- bare (110) surface of RuAl, ordered monolayer of the thiol C4H10S (R-SH → RS* + ½ H2, R = butyl), 2-molecule cell, 3.19 molecules/nm²: rev-vdW-DF2 (remark: r2SCAN+rVV10's magnetism here may be an artefact) total number of gauche linkages in the tails 0 per cell, ⟨N_bonds⟩ (molecule–surface) 2 per molecule, avg. bond length, adsorbate S to substrate Ru 2.33 Å
- bare (001) surface of the monoclinic polymorph of HfO₂, ordered monolayer of the alcohol C10H5F17O (R-OH → RO* + H*, R = 1H,1H,2H,2H-perfluorodecyl, H* on a surface anion), 1-molecule cell, 3.79 molecules/nm²: rev-vdW-DF2 total number of gauche linkages in the tails 0 per cell, ⟨N_bonds⟩ (molecule–surface) 2 per molecule, avg. bond length, adsorbate O to substrate Hf 2.17 Å
- uncoated W₂N(001) in the tetragonal β-Mo₂N structure type, ordered monolayer of the carboxylic acid C9H18O2 (R-COOH → RCOO* + ½ H2, R = octyl), 1-molecule cell, 5.46 molecules/nm²: rev-vdW-DF2 total number of gauche linkages in the tails 0 per cell, ⟨N_bonds⟩ (molecule–surface) 2 per molecule, avg. bond length, adsorbate O to substrate W 2.10 Å
- bare (100) surface of ZrN, ordered monolayer of the carboxylic acid C19H38O2 (R-COOH → RCOO* + ½ H2, R = octadecyl), 1-molecule cell, 4.77 molecules/nm²: rev-vdW-DF2 total number of gauche linkages in the tails 0 per cell, ⟨N_bonds⟩ (molecule–surface) 2 per molecule, avg. bond length, adsorbate O to substrate Zr 2.20 Å
- adsorbate-free Al(111) surface, ordered monolayer of the thiol C11H25NS (R-SH → RS* + ½ H2, R = 11-aminoundecyl), 2-molecule cell, 4.15 molecules/nm²: rev-vdW-DF2 total number of gauche linkages in the tails 0 per cell, ⟨N_bonds⟩ (molecule–surface) 2 per molecule, avg. bond length, adsorbate S to substrate Al 2.46 Å
- adsorbate-free Ag(111) surface, ordered monolayer of the carboxylic acid C11H5F17O2 (R-COOH → RCOO* + ½ H2, R = 1H,1H,2H,2H-perfluorodecyl), 1-molecule cell, 2.78 molecules/nm²: rev-vdW-DF2 total number of gauche linkages in the tails 0 per cell, ⟨N_bonds⟩ (molecule–surface) 3 per molecule, avg. bond length, adsorbate O to substrate Ag 2.38 Å
- bare (110) surface of NiAl, ordered monolayer of the alcohol C8H18O (R-OH → RO* + ½ H2, R = octyl), 1-molecule cell, 4.33 molecules/nm²: rev-vdW-DF2 total number of gauche linkages in the tails 0 per cell, ⟨N_bonds⟩ (molecule–surface) 2 per molecule, avg. bond length, adsorbate O to substrate Al 1.97 Å
- bare MgO(100), ordered monolayer of the alcohol C18H38O (R-OH → RO* + H*, R = octadecyl, H* on a surface anion), 3.79 molecules per nm², 1 per cell: rev-vdW-DF2 (remark: protons moved, so the layer isn't quite the equation's product) total number of gauche linkages in the tails 0 per cell, ⟨N_bonds⟩ (molecule–surface) 1 per molecule, O(molecule)–Mg(surface) bond length 2.19 Å
- bare GaN(10-10), ordered monolayer of the sulfonic acid C10H5F17O3S (R-SO3H → RSO3* + H*, R = 1H,1H,2H,2H-perfluorodecyl, H* on a surface anion), 2.43 molecules per nm², 2 per cell: rev-vdW-DF2 total number of gauche linkages in the tails 1 per cell, ⟨N_bonds⟩ (molecule–surface) 2 per molecule, avg. bond length, adsorbate O to substrate Ga 2.01 Å
- bare TiO₂(110) in the rutile structure, ordered monolayer of the sulfonic acid C10H5F17O3S (R-SO3H → RSO3* + H*, R = 1H,1H,2H,2H-perfluorodecyl, H* on a surface anion), 1-molecule cell, 2.61 molecules/nm²: rev-vdW-DF2 (remark: sensitive to the slab's thickness) total number of gauche linkages in the tails 0 per cell, ⟨N_bonds⟩ (molecule–surface) 2 per molecule, avg. bond length, adsorbate O to substrate Ti 2.14 Å